- hexagonal NbSi2 [P6222], O bound to the Nb vacancy: RPBE on rescaled r²SCAN geometries (remark: not checked against measurements) log10 of the vacancy concentration per host atom required to trap 50% of the O at 100 °C -22.3, log10 of the vacancy concentration per host atom required to trap 50% of the O at 400 °C -12.7, log10 of the vacancy concentration per host atom required to trap 50% of the O at 800 °C -8.3
- trigonal W2C [P-31m], O bound to the C vacancy, lowest in energy of the symmetry-distinct C sites: r²SCAN (remark: not checked against measurements; includes the vacancy's move to another kind of site) log10 of the vacancy concentration per host atom required to trap 50% of the O at 100 °C -9.9, log10 of the vacancy concentration per host atom required to trap 50% of the O at 400 °C -5.7, log10 of the vacancy concentration per host atom required to trap 50% of the O at 800 °C -3.7
- hexagonal Re [P63/mmc], vacancy-trapped oxygen: RPBE on rescaled r²SCAN geometries (remark: not checked against measurements) log10 of the vacancy concentration per host atom required to trap 50% of the O at 100 °C -30.0, log10 of the vacancy concentration per host atom required to trap 50% of the O at 400 °C -16.8, log10 of the vacancy concentration per host atom required to trap 50% of the O at 800 °C -10.7
- hexagonal Ta5N6 [P63/mcm], O bound to the N vacancy: r²SCAN (remark: not checked against measurements; the real crystal is probably full of vacancies, unlike this ideal one) log10 of the vacancy concentration per host atom required to trap 50% of the O at 100 °C -61.2, log10 of the vacancy concentration per host atom required to trap 50% of the O at 400 °C -34.2, log10 of the vacancy concentration per host atom required to trap 50% of the O at 800 °C -21.7